Computed values

* triclinic copper iron platinum fluoride (CuFePt₂F₁₂) (P1̄), -2.25% [100] uniaxial strain, lateral dimensions fixed: PBEsol magnetization M 0.3 μB per atom